With HSE06 on r2SCAN geometries, we obtain for a Ga atom (neighbours O at 1.82, 1.86, 1.87 and 1.95 Å; nearest metal Ga at 2.98 Å; 4.5 Å from the defect) at an O vacancy holding one H (charge 0; as H on metal; the missing O was bonded to 3 Ga; nearest metals Ga at 1.5 Å, Ga at 1.8 Å, Ga at 2.1 Å, Ga at 3.2 Å and Ga at 3.7 Å) in amorphous Ga-Zn oxide (Ga:Zn = 5:1) (remark: not checked against measurements; a learned potential made the glass; this method's Ga and In couplings were 30 to 70% too small in two measured radicals; the isotropic part lacks core polarization; this form is never the stable one in HSE06) a ⁶⁹Ga isotropic HFC constant of 53.5 MHz, a ⁶⁹Ga principal hyperfine coupling (smallest in magnitude) of 50.9 MHz, a principal value of A(⁶⁹Ga) with the second-largest magnitude of 51.5 MHz and a largest-magnitude principal value of the ⁶⁹Ga hyperfine tensor of 58.0 MHz.
Calculations on a Ga atom (neighbours O at 1.84, 1.85, 1.86 and 1.88 Å; nearest metal Zn at 3.12 Å; 4.6 Å from the defect) at an O vacancy (charge +1; the missing O was bonded to 1 In and 3 Zn; nearest metals Zn at 1.9 Å, Zn at 2.0 Å, In at 2.2 Å, Zn at 2.4 Å and Ga at 3.4 Å) in amorphous InGaZnO4 with HSE06 on r2SCAN geometries (remark: not checked against measurements; a learned potential made the glass; it may ionize in a larger cell; this method's Ga and In couplings were 30 to 70% too small in two measured radicals; the isotropic part lacks core polarization; this form is never the stable one in HSE06) yield a ⁶⁹Ga isotropic HFC constant of 129 MHz, a ⁶⁹Ga principal hyperfine coupling (smallest in magnitude) of 126 MHz, a principal value of A(⁶⁹Ga) with the second-largest magnitude of 127 MHz and a largest-magnitude principal value of the ⁶⁹Ga hyperfine tensor of 135 MHz.
With HSE06 on r2SCAN geometries, we obtain for a Ga atom (neighbours O at 1.81, 1.83, 1.87 and 1.90 Å; nearest metal Zn at 3.05 Å; 4.19 Å from the defect) at an O vacancy (charge +1; the missing O was bonded to 2 Ga and 1 Zn; nearest metals Ga at 1.6 Å, Zn at 2.6 Å, Ga at 2.7 Å, Ga at 3.1 Å and Zn at 3.2 Å) in Ga-Zn-O in the amorphous phase (Ga:Zn at. ratio 1:1) (remark: not checked against measurements; a learned potential made the glass; this method's Ga and In couplings were 30 to 70% too small in two measured radicals; the isotropic part lacks core polarization; this form is never the stable one in HSE06) a ⁶⁹Ga isotropic HFC constant of 91.0 MHz, a ⁶⁹Ga principal hyperfine coupling (smallest in magnitude) of 86.0 MHz, a principal value of A(⁶⁹Ga) with the second-largest magnitude of 86.0 MHz and a largest-magnitude principal value of the ⁶⁹Ga hyperfine tensor of 100 MHz.
Calculations on a Ga atom (neighbours O at 1.85, 1.87, 1.92 and 1.97 Å; nearest metal Ga at 2.92 Å; 2.21 Å from the defect) at an O vacancy (charge +1; the missing O was bonded to 3 Ga; nearest metals Ga at 1.6 Å, Ga at 1.9 Å, Ga at 2.2 Å, Zn at 3.4 Å and Ga at 3.5 Å) in amorphous Ga-Zn oxide (Ga:Zn = 2:1) with LAK on r2SCAN geometries (remark: not checked against measurements; a learned potential made the glass; the isotropic part lacks core polarization; this form is never the stable one in HSE06) yield a ⁶⁹Ga isotropic HFC constant of -5.1 MHz, a ⁶⁹Ga principal hyperfine coupling (smallest in magnitude) of 9.1 MHz, a principal value of A(⁶⁹Ga) with the second-largest magnitude of -11.6 MHz and a largest-magnitude principal value of the ⁶⁹Ga hyperfine tensor of -12.8 MHz.
Calculations on a Ga atom (neighbours O at 1.87, 1.90, 1.99 and 2.01 Å; nearest metal Ga at 2.75 Å; 2.1 Å from the defect) with the most spin in its sphere at interstitial H (charge 0; as a hydroxyl; nearest metals Ga at 2.1 Å, Ga at 2.5 Å, Ga at 2.6 Å, Ga at 3.0 Å and Ga at 3.0 Å) in amorphous Ga2O3 with LAK on r2SCAN geometries (remark: not checked against measurements; a learned potential made the glass; it may ionize in a larger cell; the isotropic part lacks core polarization; this form is never the stable one in HSE06) yield a ⁶⁹Ga isotropic HFC constant of 2612 MHz, a ⁶⁹Ga principal hyperfine coupling (smallest in magnitude) of 2543 MHz, a principal value of A(⁶⁹Ga) with the second-largest magnitude of 2543 MHz and a largest-magnitude principal value of the ⁶⁹Ga hyperfine tensor of 2751 MHz.
With HSE06 on r2SCAN geometries, we obtain for a Ga atom (neighbours O at 1.83, 1.91 and 1.91 Å; nearest metal Ga at 3.04 Å; 1.8 Å from the defect) with the most spin in its sphere at an O vacancy (charge +1; the missing O was bonded to 3 Ga; nearest metals Ga at 1.8 Å, Ga at 1.8 Å, Ga at 2.1 Å, Ga at 3.6 Å and Ga at 3.7 Å) in In-Ga-O in the amorphous phase (In:Ga at. ratio 1:5) (remark: not checked against measurements; a learned potential made the glass; this method's Ga and In couplings were 30 to 70% too small in two measured radicals; the isotropic part lacks core polarization; this form is never the stable one in HSE06) a ⁶⁹Ga isotropic HFC constant of 2559 MHz, a ⁶⁹Ga principal hyperfine coupling (smallest in magnitude) of 2489 MHz, a principal value of A(⁶⁹Ga) with the second-largest magnitude of 2492 MHz and a largest-magnitude principal value of the ⁶⁹Ga hyperfine tensor of 2695 MHz.
Calculations on a Ga atom (neighbours O at 1.80, 1.85 and 1.89 Å; nearest metal Ga at 2.83 Å; 1.79 Å from the defect) with the most spin in its sphere at an O vacancy (charge +1; the missing O was bonded to 3 Ga; nearest metals Ga at 1.8 Å, Ga at 1.8 Å, Ga at 2.4 Å, Ga at 3.3 Å and Zn at 3.4 Å) in non-crystalline In–Ga–Zn oxide with [In]:[Ga]:[Zn] = 1:2:1 with LAK on r2SCAN geometries (remark: not checked against measurements; a learned potential made the glass; the isotropic part lacks core polarization; this form is never the stable one in HSE06) yield a ⁶⁹Ga isotropic HFC constant of 1202 MHz, a ⁶⁹Ga principal hyperfine coupling (smallest in magnitude) of 1138 MHz, a principal value of A(⁶⁹Ga) with the second-largest magnitude of 1140 MHz and a largest-magnitude principal value of the ⁶⁹Ga hyperfine tensor of 1327 MHz.
With r²SCAN, we obtain for a Ga atom (neighbours O at 1.83, 1.86, 1.98 and 2.01 Å; nearest metal Ga at 2.77 Å; 1.79 Å from the defect) at an O vacancy (charge +1; the missing O was bonded to 1 In and 2 Ga; nearest metals Ga at 1.8 Å, Ga at 1.8 Å, In at 2.5 Å, Ga at 3.0 Å and Zn at 3.2 Å) in non-crystalline In–Ga–Zn oxide with [In]:[Ga]:[Zn] = 1:3:2 (remark: not checked against measurements; a learned potential made the glass; this method's Ga and In couplings were 30 to 70% too small in two measured radicals; the isotropic part lacks core polarization; this form is never the stable one in HSE06) a ⁶⁹Ga isotropic HFC constant of 652 MHz, a ⁶⁹Ga principal hyperfine coupling (smallest in magnitude) of 603 MHz, a principal value of A(⁶⁹Ga) with the second-largest magnitude of 607 MHz and a largest-magnitude principal value of the ⁶⁹Ga hyperfine tensor of 745 MHz.
Calculations on a Ga atom (neighbours O at 1.81, 1.81 and 1.89 Å; nearest metal Zn at 2.68 Å; 1.83 Å from the defect) with the most spin in its sphere at an O vacancy (charge +1; the missing O was bonded to 2 Ga and 2 Zn; nearest metals Ga at 1.8 Å, Zn at 2.2 Å, Zn at 2.4 Å, Ga at 3.0 Å and Zn at 3.1 Å) in amorphous In-Ga-Zn oxide (In:Ga:Zn = 1:3:6) with LAK on r2SCAN geometries (remark: not checked against measurements; a learned potential made the glass; it may ionize in a larger cell; the isotropic part lacks core polarization; this form is never the stable one in HSE06) yield a ⁶⁹Ga isotropic HFC constant of 1792 MHz, a ⁶⁹Ga principal hyperfine coupling (smallest in magnitude) of 1721 MHz, a principal value of A(⁶⁹Ga) with the second-largest magnitude of 1724 MHz and a largest-magnitude principal value of the ⁶⁹Ga hyperfine tensor of 1931 MHz.
Calculations on a Ga atom (neighbours O at 1.80, 1.85 and 1.87 Å; nearest metal Zn at 2.79 Å; 1.86 Å from the defect) with the most spin in its sphere at an O vacancy (charge +1; the missing O was bonded to 2 In, 1 Ga and 1 Zn; nearest metals Ga at 1.9 Å, In at 2.1 Å, Zn at 2.5 Å, In at 2.7 Å and Ga at 3.0 Å) in non-crystalline In–Ga–Zn oxide with [In]:[Ga]:[Zn] = 1:1:2 with r²SCAN (remark: not checked against measurements; a learned potential made the glass; this method's Ga and In couplings were 30 to 70% too small in two measured radicals; the isotropic part lacks core polarization; this form is never the stable one in HSE06) yield a ⁶⁹Ga isotropic HFC constant of 1040 MHz, a ⁶⁹Ga principal hyperfine coupling (smallest in magnitude) of 991 MHz, a principal value of A(⁶⁹Ga) with the second-largest magnitude of 993 MHz and a largest-magnitude principal value of the ⁶⁹Ga hyperfine tensor of 1135 MHz.
Calculations on a Ga atom (neighbours O at 1.82, 1.85 and 1.87 Å; nearest metal In at 3.10 Å; 1.72 Å from the defect) with the most spin in its sphere at an O vacancy (charge +1; the missing O was bonded to 1 In, 1 Ga and 1 Zn; nearest metals Ga at 1.7 Å, In at 2.3 Å, Zn at 2.4 Å, In at 2.9 Å and Zn at 3.2 Å) in non-crystalline In–Ga–Zn oxide with [In]:[Ga]:[Zn] = 4:2:3 with r²SCAN (remark: not checked against measurements; a learned potential made the glass; it may ionize in a larger cell; this method's Ga and In couplings were 30 to 70% too small in two measured radicals; the isotropic part lacks core polarization; this form is never the stable one in HSE06) yield a ⁶⁹Ga isotropic HFC constant of 1706 MHz, a ⁶⁹Ga principal hyperfine coupling (smallest in magnitude) of 1644 MHz, a principal value of A(⁶⁹Ga) with the second-largest magnitude of 1647 MHz and a largest-magnitude principal value of the ⁶⁹Ga hyperfine tensor of 1826 MHz.
With HSE06 on r2SCAN geometries, we obtain for a Ga atom (neighbours O at 1.81, 1.88, 1.88 and 1.91 Å; nearest metal Ga at 3.08 Å; 4.9 Å from the defect) at an O vacancy (charge +1; the missing O was bonded to 3 Ga; nearest metals Ga at 1.7 Å, Ga at 1.9 Å, Ga at 2.6 Å, Zn at 3.4 Å and Ga at 3.4 Å) in amorphous In-Ga-Zn oxide (In:Ga:Zn = 1:4:1) (remark: not checked against measurements; a learned potential made the glass; this method's Ga and In couplings were 30 to 70% too small in two measured radicals; the isotropic part lacks core polarization; this form is never the stable one in HSE06) a ⁶⁹Ga isotropic HFC constant of 21.2 MHz, a ⁶⁹Ga principal hyperfine coupling (smallest in magnitude) of 19.9 MHz, a principal value of A(⁶⁹Ga) with the second-largest magnitude of 20.1 MHz and a largest-magnitude principal value of the ⁶⁹Ga hyperfine tensor of 23.4 MHz.